Crystal; Symmetry; Theory; Result
AlSc2N3; Immm; PET-OMat-S (machine-learned potential); "shear modulus (Hill average) 146.5 GPa; Young's modulus (Hill average) 356.3 GPa; Poisson's ratio (Hill average) 0.216; longitudinal speed of sound in a polycrystal 9.877 km/s; transverse speed of sound in a polycrystal 5.942 km/s; elastic Debye temperature 890.6 K"
InGaAlN3; P3m1; PBE; "shear modulus (Hill average) 81.34 GPa; Young's modulus (Hill average) 207.7 GPa; elastic constant C11 282.2 GPa; elastic constant C12 94.12 GPa; elastic constant C13 76.50 GPa"